Calculated properties

slab model of the antipolar orthorhombic Pbca Hf₀.₅Zr₀.₅O₂ (100) surface (free-standing, 6 cation layers), Miller indices referred to a 10.0 × 5.2 × 5.1 Å cell, alternating Hf and Zr planes, 1 NH₃ adsorbed per 27 Å² cell on each surface
functional: r2SCAN+rVV10
remark: not checked against measurements
mean cation Bader charge in cation layer 1 (counted from the surface, mean of both faces): 2.59 e
mean cation Bader charge in cation layer 2 (counted from the surface, mean of both faces): 2.66 e
mean cation Bader charge in cation layer 3 (counted from the surface, mean of both faces): 2.67 e